{"formula": "w-Al₀.₇₅Sc₀.₂₅N:Gd with Gd at 16.7% of cation sites", "case": "relaxed lattice parameters and positions (zero stress), one Al₂₈Sc₁₂Gd₈N₄₈ SQS, no configurational averaging", "xc": "r²SCAN+rVV10", "effective coordination number of Al": 3.9, "mean bond length of Al [Å]": 1.918, "effective coordination number of Gd": 4.1, "mean bond length of Gd [Å]": 2.245, "effective coordination number of Sc": 4.0, "mean bond length of Sc [Å]": 2.098}
{"formula": "gas-phase dissociation tBuCl → tBu + Cl", "case": "parent molecule: tert-butyl chloride", "xc": "CCSD(T)//ωB97X-D3(BJ)", "remark": "not checked against measurements", "bond dissociation energy at 0 K [eV]": 3.61}
{"formula": "Co", "sg": "P6₃/mmc", "case": "open ledge with line direction [11̄00] on the (0001)-oriented surface, unreconstructed monatomic steps, vicinal (112̄4) surface, terrace width 2.5 Å, averaged over the two alternating steps", "xc": "LDA on rescaled PBEsol geometries", "remark": "such dipoles came out smaller than the few measured ones", "step dipole moment per period (positive if it lowers the work function) [D]": 0.241}
{"formula": "NiSi", "sg": "Pnma", "case": "Siᵢ center", "xc": "DFT-PBEsol", "remark": "the same calculation in r2SCAN missed its lab check on diffusion in compounds; its lowest form is Si on Ni's site plus Ni interstitial", "migration barrier (along c) [eV]": 1.12, "activation energy of diffusion, formation plus migration (along c, stoichiometric crystal at 300 °C) [eV]": 4.00, "migration barrier counted from the lowest metastable state on its path (along c) [eV]": 0.38}
{"formula": "monoclinic HfO₂", "case": "Fe_{Hf} center, charge +2, spin 3, about C1 symmetry, nucleus: Hf with 7 O at 2.02 to 2.23 Å, 3.91 Å from the atom with the most spin", "xc": "PBEsol on HSE06 geometries", "remark": "hardly checked against measurements for such a metal; a lower, rearranged state exists; not a gapped ground state in this method; the isotropic part lacks core polarization", "isotropic ¹⁷⁷Hf hyperfine coupling a [MHz]": -3.74, "axial ¹⁷⁷Hf hyperfine coupling b (A∥ = a + 2b) [MHz]": 0.12}
{"formula": "uncovered W(110) vs. NH₂/NH-terminated amorphous Si₃N₄ (4.3 and 4.3 per nm² respectively)", "case": "initial uptake of bis(cyclopentadienyl)dimethylhafnium after the inhibitor 3-hexyne (100 Pa; a layer with a one-molecule gap in each cell wherever it stays), 10 Pa precursor partial pressure", "xc": "transition-state theory on rev-vdW-DF2//r²SCAN+rVV10 (no better than guessing on published processes)", "remark": "this method missed its lab check on sticking probabilities; first steps on ideal surfaces, not a film's selectivity; one patch of a glass that a learned potential made; the limits are for a further step that takes 1 s or no time; the slab has a lower form; this approach missed its lab check on selectivity; uptake on W(110) is rough", "lower limit of log10 of the uptake rate on W(110) over that on Si3N4 (350 °C)": -17.3, "upper limit of log10 of the uptake rate on W(110) over that on Si3N4 (350 °C)": -15.2}
{"formula": "CH2CHC adsorbed on Ru(10-11)", "xc": "optB88-vdW//rev-vdW-DF2", "remark": "the same calculation in rev-vdW-DF2 missed its lab check", "formation energy (against CH4(g) and H2(g)) [eV]": 2.01}
{"formula": "NiAl", "sg": "Pm3̄m", "case": "B_{Ni} center", "xc": "r²SCAN + defect scattering theory", "remark": "not checked against measurements", "residual resistivity in the dilute limit [μΩ cm per at.%]": 5.15}